- triclinic VBO4 (No. 2): HSE06 calculated direct band gap 4.23 eV, calculated SOC-corrected band gap 4.18 eV